When orthorhombic Ir6Zn5Ge [Cmmm, orthorhombic] is calculated with r²SCAN, the per-atom electron population of the occupied Ge(4p) states is 2.9 and the occupied Ge 4p band center relative to the Fermi level is -5.17 eV. When monoclinic Li2MnP2O7 [P21/c, monoclinic] is calculated with r2SCAN+U, the per-atom electron population of the occupied Mn(3d) states is 5.2, the occupied Mn 3d band center relative to the valence band maximum is -1.91 eV, the per-atom electron population of the occupied P(3p) states is 1.1, the occupied P 3p band center relative to the valence band maximum is -6.32 eV, the per-atom electron population of the occupied O(2p) states is 5.1 and the occupied O 2p band center relative to the valence band maximum is -3.98 eV. When monoclinic Ca2YMoO6 [C2/m, monoclinic] is calculated with r2SCAN+U, the per-atom electron population of the occupied Y(4d) states is 1.3, the occupied Y 4d band center relative to the valence band maximum is -3.94 eV, the per-atom electron population of the occupied Mo(4d) states is 3.5, the occupied Mo 4d band center relative to the valence band maximum is -4.80 eV, the per-atom electron population of the occupied O(2p) states is 5.1 and the occupied O 2p band center relative to the valence band maximum is -3.35 eV. We ran r2SCAN+rVV10 on trigonal CdZrBr6 [P-31c, trigonal] and found that its per-atom electron population of the occupied Cd(4d) states is 10, its occupied Cd 4d band center relative to the valence band maximum is -7.03 eV, its per-atom electron population of the occupied Zr(4d) states is 2.5, its per-atom electron population of the occupied Br(4p) states is 5.4 and its occupied Br 4p band center relative to the valence band maximum is -1.42 eV.